Computed values

Crystal  Symmetry  Case  Functional  Antimony Bader net charge at a total defect charge of +3 [e]  Antimony Bader net charge at a total defect charge of +2 [e]  Antimony Bader net charge at a total defect charge of 0 [e]  Antimony Bader net charge at a total defect charge of -1 [e]
ZnMgSe₂  P4̄m2, #115  point defect Sb_{Se}, an ordered alloy  r2SCAN+rVV10  0.33  -0.09  -0.90  -1.30